First-principles data

## HfSbS<sub>4</sub>, atomically thin sheet
r²SCAN results
vacuum work function: 5.95 eV

## HfWCr<sub>4</sub> intermetallic (F-43m), neutral W vacancy (V<sub>W</sub>), 24-atom supercell, referenced to the pure elements
HSE results
remark: doubtful: it includes the strain energy of another functional's geometry
ΔE<sub>f</sub>: 4.73 eV

## TiPtAu intermetallic (I4mm), (110) surface plane, 9.4 Å slab
HSE results
theoretical band gap E<sub>g</sub>: 0.00 eV

## KSnFBr2 (P21/m)
rVV10 results
theoretical min. direct gap: 2.651 eV

## Ba2CoMoO6 (Fm-3m), W substituting for Mo, 1 in 4
vdW-DF-cx results
near-Fermi-level density of states (DOS, window half-width ≈ 0.4 eV): 0.337 states/eV per atom
spin polarisation near the Fermi level: -89.78 %
net magnetic moment of the simulation cell (spin only): 12 μ_B
maximum local spin moment: 2.558 μ_B

## Au3InGaSb (P21/m)
rev-vdW-DF2 results
near-Fermi-level density of states (DOS, window half-width ≈ 0.4 eV): 0.395 states/eV per atom

## MgRh<sub>2</sub>NiC (magnesium rhodium nickel carbide) (P4/mmm), neutral Rh vacancy (V<sub>Rh</sub>), 30-atom supercell, referenced to the pure elements
optPBE-vdW results
remark: doubtful: it includes the strain energy of another functional's geometry
ΔE<sub>f</sub>: 1.23 eV

## K<sub>2</sub>HOCl (P2<sub>1</sub>/m), (100) surface plane, 12.1 Å slab
HISS results
theoretical band gap E<sub>g</sub>: 5.64 eV

## M'-type gadolinium tantalate, (010) surface plane, 5.5 Å slab
HISS results
VBM depth below vacuum: 9.25 eV

## La<sub>2</sub>PdCuGe<sub>2</sub> (lanthanum palladium copper germanide) (P-6m2), neutral Ge vacancy (V<sub>Ge</sub>) (next to 3 Pd), 24-atom supercell, referenced to the pure elements
HSE results
remark: doubtful: it includes the strain energy of another functional's geometry
ΔE<sub>f</sub>: 2.47 eV

## BaIrGe (barium iridium germanide) (P2<sub>1</sub>3)
vdW-DF2 results
near-Fermi-level density of states (DOS, window half-width ≈ 0.4 eV): 0.621 states/eV per atom

## Mn<sub>2</sub>PdNi<sub>3</sub> intermetallic (P2/m)
optPBE-vdW results
near-Fermi-level density of states (DOS, window half-width ≈ 0.4 eV): 0.997 states/eV per atom
spin polarisation near the Fermi level: 21.80 %
maximum local spin moment: 3.440 μ_B

## pyrite-type SnN<sub>2</sub>, (001) surface plane, 5.1 Å slab
HSE12s results
VBM depth below vacuum: 4.67 eV

## Sr2CoReO6 (P21/c), neutral Co-on-Sr antisite, 40-atom cell, from the pure elements
r2SCAN+rVV10 results
remark: not the ground state; doubtful: it includes the strain energy of another functional's geometry
ΔE<sub>f</sub>: 6.08 eV

## SrPb<sub>2</sub>SnO (strontium lead tin oxide) (P4/mmm)
SevenNet-l3i5 (machine-learned potential) results
remark: doubtful: the cell and its end members may not have kept one structure
Sr<sub>3</sub>SnO–Pb<sub>3</sub>SnO mixing energy (Pm-3m endmembers as reference): -106.7 meV per atom

## Ir4Co (I4/m), (110) surface, 12.6 Å film
r²SCAN results
remark: doubtful
vacuum work function: 5.13 eV

## NbFeNiGa intermetallic (I-4m2), (100) surface plane, 7.7 Å slab
GGA-PBEsol results
vacuum work function: 4.35 eV

## Pb<sub>6</sub>S<sub>5</sub>Se (P-3m1), N substituting for S (N<sub>S</sub>) (site 2 of 3), 1/15 substitution
r2SCAN+rVV10 results
remark: doubtful: the moment doesn't fit the electron count, so bands are partly filled on this k-mesh
net magnetic moment of the simulation cell (spin only): 0.752 μ_B
maximum local spin moment: 0.108 μ_B

## Zr<sub>2</sub>Ni<sub>3</sub>Sn<sub>2</sub> intermetallic (R3m)
r2SCAN+rVV10 results
theoretical band gap E<sub>g</sub>: 0.00 eV

## La<sub>2</sub>Ni<sub>2</sub>GeSi (P4mm), neutral Ge-on-Si antisite (Ge<sub>Si</sub>), 24-atom supercell, referenced to the pure elements
rev-vdW-DF2 results
remark: doubtful: it includes the strain energy of another functional's geometry
ΔE<sub>f</sub>: -0.01 eV

## CuInBrI<sub>3</sub> (P1), Cl substituting for I (Cl<sub>I</sub>) (site 3 of 3), 1/15 substitution
r²SCAN results
theoretical max. energy gap near E<sub>F</sub>: 1.648 eV
theoretical highest occupied to lowest unoccupied eigenvalue gap: 1.648 eV

## SbTe (P-3m1), Sc substituting for Sb (site 1 of 3), 1 in 18
r2SCAN+rVV10 results
substitution energy: -3.13 eV

## VSi2O6 (C2/c), (001) surface, 10.0 Å film
HSE12s results
maximum local spin moment: 1.578 μ_B

## TiTe4 (P4/mcc), (110) surface, 18.2 Å film
DFT-LDA results
near-Fermi-level density of states (DOS, window half-width ≈ 0.2 eV): 0.366 states/eV per atom